First-principles data

crystal  space group  case  theory  remark  substitutional energy [eV]
Mg6LaCu2  P4/mmm  Au substituting for Mg (site 2 of 3), 1 in 24  PET-OMat-S (machine-learned potential)  -  -1.33
CaCu4P2  R-3m  Pb substituting for Cu (6-fold site), 1 in 16  BEEF-vdW  doubtful: it includes the strain energy of another functional's geometry  2.59
trigonal Ba3ScHf2O9  P-3m1, #164  zirconium on the hafnium site, 1 of 4 replaced  PET-OMAD-S (machine-learned potential)  -  0.35
TaTi4C5  I4/m  Si substituting for C (next to 2 Ta and 4 Ti), 1 in 15  PET-MAD-S 1.6 (machine-learned potential)  -  3.18
orthorhombic GeCu2O4  Fddd, #70  tungsten on the copper site, 1 of 8 replaced  GGA-PBEsol  -  -2.48
fischesserite (Ag3AuSe2)  -  phosphorus on the selenium site, 1 of 8 replaced  LAK  doubtful: it includes the strain energy of another functional's geometry  1.23
Ba2Mg6Ge3  P31m  Sn substituting for Ge, 1 in 9  PBEsol+D3  doubtful: it includes the strain energy of another functional's geometry  -0.02
BaYCuTe3  Cmcm  Sb substituting for Te (6-fold site), 1 in 18  WC  doubtful: it includes the strain energy of another functional's geometry  1.62
tetragonal ordered Sn0.375Si0.625  I-42m, #121  antimony on the tin site (site 2 of 2), 1 of 15 replaced  HSE06 hybrid DFT  doubtful: it includes the strain energy of another functional's geometry  1.02
wolframite-type ScTaO4  P2/c, #13  ruthenium on the scandium site, 1 of 4 replaced  HSE06 hybrid DFT  -  7.65
orthorhombic Y2AgNi3Ge4  C222, #21  silicon on the germanium site (site 2 of 3), 1 of 12 replaced  DFT-LDA  doubtful: it includes the strain energy of another functional's geometry  -0.39
tetragonal Mg12PtIn3  P4/mmm, #123  cadmium on the indium site (site 2 of 2), 1 of 6 replaced  GGA-PBEsol  -  0.11
trigonal GaGeSb  P-3m1, #164  arsenic on the germanium site, 1 of 8 replaced  vdW-DF2  -  0.18
FeIr6Pt  P4/mmm  Ag substituting for Ir (next to 2 Fe, 8 Ir and 2 Pt), 1 in 24  HSE06 hybrid DFT  -  1.12
Ba4SbBiO  I4mm  Te substituting for Sb, 1 in 5  PET-OMat-S (machine-learned potential)  -  -0.81
cubic Sc3SiC  Pm-3m, #221  lead on the silicon site, 1 of 8 replaced  HSE06 hybrid DFT  -  -0.15
Cu2ZnGeTe4  I-42m  Pt substituting for Cu, 1 in 10  MS-B86bl  doubtful: it includes the strain energy of another functional's geometry  0.43
rhombohedral double perovskite Ba2BiTaO6  -  magnesium on the bismuth site, 1 of 4 replaced  HSE06 hybrid DFT  doubtful: it includes the strain energy of another functional's geometry  -2.56
Mn5Si3-type Nb5Si3  -  germanium on the silicon site, 1 of 12 replaced  SG4  doubtful: it includes the strain energy of another functional's geometry  0.40
rhombohedral GeSb2Te4  R3m, #160  thallium on the germanium site, 1 of 4 replaced  rev-vdW-DF2  doubtful: it includes the strain energy of another functional's geometry  0.15
chalcopyrite CdGeAs2  I-42d, #122  zinc on the cadmium site, 1 of 10 replaced  GGA-PBEsol  -  -0.19
PbFCl-type CaHCl  -  bromine on the chlorine site, 1 of 16 replaced  AM05  doubtful: it includes the strain energy of another functional's geometry  0.56
tetragonal SrCa2Cu2  P4/mbm, #127  lanthanum on the strontium site, 1 of 6 replaced  r2SCAN meta-GGA  -  -0.23
orthorhombic Hf3TaN4  Pmm2, #25  titanium on the hafnium site (site 2 of 3), 1 of 12 replaced  HSE06 hybrid DFT  -  0.10